Simulation summary

Q: What does HSE06 give for manganese substituting for palladium (MnPd) (10-fold site) in triclinic Pd5S2 (space group P-1) (site fraction 1/20)?
A: The net spin magnetic moment per cell is 4.262 Bohr magnetons and the largest atomic spin magnetic moment is 4.329 Bohr magnetons.

Task: estimate the MS2 result for carbon substituting for nitrogen (CN) (site 3 of 8) in monoclinic ordered In0.5Al0.5N (space group Pm) (site fraction 1/16).
Answer: net spin magnetic moment per cell 1 Bohr magnetons and largest atomic spin magnetic moment 0.271 Bohr magnetons

Task: estimate the TASK result for strontium substituting for terbium (SrTb) in tetragonal Ba3Tb2O5Cl2 (space group I4/mmm) (site fraction 1/4).
Answer: net spin magnetic moment per cell 19 Bohr magnetons and largest atomic spin magnetic moment 6.148 Bohr magnetons

Task: estimate the ωB97X result for As substituting for S (site 5 of 8) in MgCd4Zn3S8 (space group P3m1) (1 in 24) (remark: doubtful: a missing or small moment may come from starting with too little spin, or none).
Answer: net spin magnetic moment per cell 0.000 Bohr magnetons and largest atomic spin magnetic moment 0.000 Bohr magnetons